Computed values

NaYGeS4 (space group P21) by r2SCAN → hole effective mass in the lightest direction 0.55 m₀, highest hole effective mass in any crystal direction 8.21 m₀, m*_DOS,h 2.38 m₀, separation ΔE between the top valence band and the next lower band at the hole band edge 0.15 eV, closest approach in energy of the top valence band to the next lower band around the VBM 0.03 eV, energy separation between the VBM and the opposite-spin valence band edge 0.00 eV
La2ZnO4 (space group I4/mmm) by a calculation of effective masses (r²SCAN on HSE06's structure, without spin-orbit coupling) → hole effective mass in the lightest direction 0.47 m₀, separation ΔE between the top valence band and the next lower band at the hole band edge 1.86 eV, smallest splitting between the lowest and next conduction bands near the conduction band minimum 1.15 eV, closest approach in energy of the top valence band to the next lower band around the VBM 1.77 eV
double perovskite Ba2MgTeO6 by a calculation of effective masses (r²SCAN on HSE06's structure, without spin-orbit coupling) → hole effective mass in the lightest direction 2.13 m₀, highest hole effective mass in any crystal direction 2.13 m₀, separation ΔE between the top valence band and the next lower band at the hole band edge 0.00 eV, smallest splitting between the lowest and next conduction bands near the conduction band minimum 2.61 eV, closest approach in energy of the top valence band to the next lower band around the VBM 0.00 eV
LiMgAlO3 (space group C2/m) by a calculation of effective masses (r²SCAN on HSE06's structure, without spin-orbit coupling) → hole effective mass in the lightest direction 1.37 m₀, highest hole effective mass in any crystal direction 3.70 m₀, separation ΔE between the top valence band and the next lower band at the hole band edge 0.14 eV, smallest splitting between the lowest and next conduction bands near the conduction band minimum 2.30 eV, closest approach in energy of the top valence band to the next lower band around the VBM 0.00 eV
ordered Ga0.5Al0.5N (space group Pmc21) by a calculation of effective masses (r²SCAN on HSE06's structure, without spin-orbit coupling) → hole effective mass in the lightest direction 1.01 m₀, highest hole effective mass in any crystal direction 2.63 m₀, separation ΔE between the top valence band and the next lower band at the hole band edge 0.02 eV, smallest splitting between the lowest and next conduction bands near the conduction band minimum 2.07 eV, closest approach in energy of the top valence band to the next lower band around the VBM 0.00 eV
Cs2MgSnH6 (space group Fm-3m) by a calculation of effective masses (r²SCAN on HSE06's structure, without spin-orbit coupling) → hole effective mass in the lightest direction 0.46 m₀, highest hole effective mass in any crystal direction 0.46 m₀, separation ΔE between the top valence band and the next lower band at the hole band edge 2.14 eV, smallest splitting between the lowest and next conduction bands near the conduction band minimum 2.63 eV, closest approach in energy of the top valence band to the next lower band around the VBM 2.04 eV, energy of the lowest opposite-spin conduction state above the conduction band minimum 0.00 eV
gamma-copper(I) iodide by a calculation of effective masses (r²SCAN on HSE06's structure, without spin-orbit coupling) → hole effective mass in the lightest direction 0.90 m₀, highest hole effective mass in any crystal direction 0.90 m₀, separation ΔE between the top valence band and the next lower band at the hole band edge 0.00 eV, smallest splitting between the lowest and next conduction bands near the conduction band minimum 3.54 eV, closest approach in energy of the top valence band to the next lower band around the VBM 0.00 eV, r2SCAN mean effective mass m* of the heavier carrier type 0.90 m₀; vs lab value: hole mass 1.4 m_e (from emission band temperature shift, exciton-electron collision emission)
SrAcAlGeO6 (space group F-43m) by a calculation of effective masses (r²SCAN on HSE06's structure, without spin-orbit coupling) → hole effective mass in the lightest direction 1.76 m₀, highest hole effective mass in any crystal direction 1.76 m₀, separation ΔE between the top valence band and the next lower band at the hole band edge 0.00 eV, smallest splitting between the lowest and next conduction bands near the conduction band minimum 1.62 eV, closest approach in energy of the top valence band to the next lower band around the VBM 0.00 eV
Cs2PdAuCl5 (space group P4/mmm) by a calculation of effective masses (r²SCAN on HSE06's structure, without spin-orbit coupling) → hole effective mass in the lightest direction 2.53 m₀, highest hole effective mass in any crystal direction 4.29 m₀, separation ΔE between the top valence band and the next lower band at the hole band edge 0.13 eV, smallest splitting between the lowest and next conduction bands near the conduction band minimum 2.51 eV, closest approach in energy of the top valence band to the next lower band around the VBM 0.00 eV, m*_max (electrons and holes, all directions, r²SCAN) 4.29 m₀
cubic lead magnesium tungstate by a calculation of effective masses (r²SCAN on HSE06's structure, without spin-orbit coupling) → hole effective mass in the lightest direction 0.53 m₀, highest hole effective mass in any crystal direction 0.53 m₀, separation ΔE between the top valence band and the next lower band at the hole band edge 0.21 eV, smallest splitting between the lowest and next conduction bands near the conduction band minimum 0.00 eV, closest approach in energy of the top valence band to the next lower band around the VBM 0.12 eV
Li2PO2N (space group Cmc21) by a calculation of effective masses (r²SCAN on HSE06's structure, without spin-orbit coupling) → hole effective mass in the lightest direction 7.54 m₀, highest hole effective mass in any crystal direction 16.32 m₀, separation ΔE between the top valence band and the next lower band at the hole band edge 0.39 eV, smallest splitting between the lowest and next conduction bands near the conduction band minimum 1.01 eV, closest approach in energy of the top valence band to the next lower band around the VBM 0.00 eV
BaCu2S2 (space group I4/mmm) by r²SCAN+rVV10 → hole effective mass in the lightest direction 1.08 m₀, highest hole effective mass in any crystal direction 3.52 m₀, m*_DOS,h 3.62 m₀, separation ΔE between the top valence band and the next lower band at the hole band edge 0.00 eV, closest approach in energy of the top valence band to the next lower band around the VBM 0.00 eV, energy separation between the VBM and the opposite-spin valence band edge 0.00 eV
Cd2ScSbO6 (space group R3) by a calculation of effective masses (r²SCAN on HSE06's structure, without spin-orbit coupling) → hole effective mass in the lightest direction 3.04 m₀, highest hole effective mass in any crystal direction 6.85 m₀, separation ΔE between the top valence band and the next lower band at the hole band edge 0.11 eV, smallest splitting between the lowest and next conduction bands near the conduction band minimum 2.84 eV, closest approach in energy of the top valence band to the next lower band around the VBM 0.00 eV
Sr2PbO4-type cadmium stannate by a calculation of effective masses (r²SCAN on HSE06's structure, without spin-orbit coupling) → hole effective mass in the lightest direction 1.84 m₀, highest hole effective mass in any crystal direction 36.87 m₀, separation ΔE between the top valence band and the next lower band at the hole band edge 0.02 eV, smallest splitting between the lowest and next conduction bands near the conduction band minimum 2.94 eV, closest approach in energy of the top valence band to the next lower band around the VBM 0.00 eV, r2SCAN mean effective mass m* of the heavier carrier type 2.98 m₀
zinc antimonate (space group P-31m) by a calculation of effective masses (r²SCAN on HSE06's structure, without spin-orbit coupling) → hole effective mass in the lightest direction 1.44 m₀, highest hole effective mass in any crystal direction 11.62 m₀, separation ΔE between the top valence band and the next lower band at the hole band edge 0.57 eV, minimum same-k energy spacing from the lowest conduction band to the next near the conduction band minimum in r²SCAN 4.09 eV, closest approach in energy of the top valence band to the next lower band around the VBM 0.19 eV
Cu3Sn4Se2I7 (space group P3m1) by a calculation of effective masses (r²SCAN on HSE06+D3's structure, without spin-orbit coupling) → hole effective mass in the lightest direction 0.21 m₀, highest hole effective mass in any crystal direction 20.22 m₀, separation ΔE between the top valence band and the next lower band at the hole band edge 0.14 eV, smallest splitting between the lowest and next conduction bands near the conduction band minimum 0.49 eV, closest approach in energy of the top valence band to the next lower band around the VBM 0.07 eV
Li2CaSbH (space group P4/mmm) by a calculation of effective masses (r²SCAN on HSE06's structure, without spin-orbit coupling) → hole effective mass in the lightest direction 0.13 m₀, highest hole effective mass in any crystal direction 0.37 m₀, separation ΔE between the top valence band and the next lower band at the hole band edge 2.83 eV, smallest splitting between the lowest and next conduction bands near the conduction band minimum 0.00 eV, closest approach in energy of the top valence band to the next lower band around the VBM 2.69 eV
LiInSeS (space group Pmm2) by a calculation of effective masses (r²SCAN on HSE06's structure, without spin-orbit coupling) → hole effective mass in the lightest direction 0.36 m₀, highest hole effective mass in any crystal direction 19.14 m₀, separation ΔE between the top valence band and the next lower band at the hole band edge 0.37 eV, minimum same-k energy spacing from the lowest conduction band to the next near the conduction band minimum in r²SCAN 1.53 eV, closest approach in energy of the top valence band to the next lower band around the VBM 0.29 eV, energy of the lowest opposite-spin conduction state above the conduction band minimum 0.00 eV
InSbO4 (space group P2/c) by a calculation of effective masses (r²SCAN on HSE06's structure, without spin-orbit coupling) → hole effective mass in the lightest direction 2.47 m₀, highest hole effective mass in any crystal direction 12.99 m₀, separation ΔE between the top valence band and the next lower band at the hole band edge 0.40 eV, smallest splitting between the lowest and next conduction bands near the conduction band minimum 4.14 eV, closest approach in energy of the top valence band to the next lower band around the VBM 0.05 eV
Li5SbO5 (space group C2/m) by a calculation of effective masses (r²SCAN on HSE06's structure, without spin-orbit coupling) → hole effective mass in the lightest direction 1.20 m₀, highest hole effective mass in any crystal direction 4.79 m₀, separation ΔE between the top valence band and the next lower band at the hole band edge 0.86 eV, smallest splitting between the lowest and next conduction bands near the conduction band minimum 2.06 eV, closest approach in energy of the top valence band to the next lower band around the VBM 0.01 eV
chalcopyrite silver aluminum selenide by a calculation of effective masses (r²SCAN on HSE06's structure, without spin-orbit coupling) → hole effective mass in the lightest direction 1.11 m₀, highest hole effective mass in any crystal direction 1.49 m₀, separation ΔE between the top valence band and the next lower band at the hole band edge 0.26 eV, smallest splitting between the lowest and next conduction bands near the conduction band minimum 1.09 eV, minimum vertical separation between the two highest valence bands near the VBM (r2SCAN) 0.19 eV
Ca6SiN2Se (space group Cmmm) by a calculation of effective masses (r²SCAN on HSE06's structure, without spin-orbit coupling) → hole effective mass in the lightest direction 0.16 m₀, highest hole effective mass in any crystal direction 0.85 m₀, separation ΔE between the top valence band and the next lower band at the hole band edge 0.10 eV, smallest splitting between the lowest and next conduction bands near the conduction band minimum 0.09 eV, closest approach in energy of the top valence band to the next lower band around the VBM 0.03 eV, r2SCAN mean effective mass m* of the heavier carrier type 0.34 m₀
LuMg2TaO6 (space group R3) by a calculation of effective masses (r²SCAN on HSE06's structure, without spin-orbit coupling) → hole effective mass in the lightest direction 2.97 m₀, highest hole effective mass in any crystal direction 3.27 m₀, separation ΔE between the top valence band and the next lower band at the hole band edge 0.22 eV, smallest splitting between the lowest and next conduction bands near the conduction band minimum 0.01 eV, closest approach in energy of the top valence band to the next lower band around the VBM 0.00 eV
MoTeSe (space group P63mc) by a calculation of effective masses (r²SCAN on HSE06+D3's structure, without spin-orbit coupling) → hole effective mass in the lightest direction 0.79 m₀, highest hole effective mass in any crystal direction 2.45 m₀, separation ΔE between the top valence band and the next lower band at the hole band edge 0.35 eV, smallest splitting between the lowest and next conduction bands near the conduction band minimum 0.62 eV, closest approach in energy of the top valence band to the next lower band around the VBM 0.01 eV
FeOCl-type zirconium nitride bromide by r²SCAN+D4 → hole effective mass in the lightest direction 0.41 m₀, highest hole effective mass in any crystal direction 14.75 m₀, separation ΔE between the top valence band and the next lower band at the hole band edge 0.50 eV, mean in-plane effective mass of electrons m_e* 0.35 m₀
FeOCl-type zirconium nitride chloride by r²SCAN+D4 → hole effective mass in the lightest direction 0.38 m₀, separation ΔE between the top valence band and the next lower band at the hole band edge 0.97 eV, mean in-plane effective mass of electrons m_e* 0.38 m₀
MgZnTiO4 (space group Imma) by a calculation of effective masses (r²SCAN on HSE06's structure, without spin-orbit coupling) → hole effective mass in the lightest direction 1.36 m₀, highest hole effective mass in any crystal direction 2.93 m₀, separation ΔE between the top valence band and the next lower band at the hole band edge 0.06 eV, smallest splitting between the lowest and next conduction bands near the conduction band minimum 0.61 eV, closest approach in energy of the top valence band to the next lower band around the VBM 0.00 eV
Mg4P2Te (space group R-3m) by a calculation of effective masses (r²SCAN on HSE06's structure, without spin-orbit coupling) → hole effective mass in the lightest direction 0.23 m₀, highest hole effective mass in any crystal direction 1.89 m₀, separation ΔE between the top valence band and the next lower band at the hole band edge 0.12 eV, smallest splitting between the lowest and next conduction bands near the conduction band minimum 0.63 eV, closest approach in energy of the top valence band to the next lower band around the VBM 0.03 eV
SbSeI (space group Pnma) by a calculation of effective masses (r²SCAN on HSE06+D3's structure, without spin-orbit coupling) → hole effective mass in the lightest direction 0.75 m₀, highest hole effective mass in any crystal direction 1.23 m₀, separation ΔE between the top valence band and the next lower band at the hole band edge 0.09 eV, smallest splitting between the lowest and next conduction bands near the conduction band minimum 0.00 eV, closest approach in energy of the top valence band to the next lower band around the VBM 0.00 eV
TlAgSe (space group Pnma) by a calculation of effective masses (r²SCAN on HSE06+D3's structure, without spin-orbit coupling) → hole effective mass in the lightest direction 0.44 m₀, highest hole effective mass in any crystal direction 0.69 m₀, separation ΔE between the top valence band and the next lower band at the hole band edge 0.35 eV, smallest splitting between the lowest and next conduction bands near the conduction band minimum 0.48 eV, closest approach in energy of the top valence band to the next lower band around the VBM 0.02 eV
3R-zirconium dichloride (space group R3m) by a calculation of effective masses (r²SCAN on HSE06+D3's structure, without spin-orbit coupling) → hole effective mass in the lightest direction 0.45 m₀, m*_DOS,h 3.30 m₀, separation ΔE between the top valence band and the next lower band at the hole band edge 3.00 eV, closest approach in energy of the top valence band to the next lower band around the VBM 3.00 eV
Hg2As3Br (space group C2/c) by a calculation of effective masses (r²SCAN on HSE06's structure, without spin-orbit coupling) → hole effective mass in the lightest direction 0.67 m₀, highest hole effective mass in any crystal direction 0.99 m₀, separation ΔE between the top valence band and the next lower band at the hole band edge 0.16 eV, smallest splitting between the lowest and next conduction bands near the conduction band minimum 0.74 eV, r2SCAN mean effective mass m* of the heavier carrier type 0.81 m₀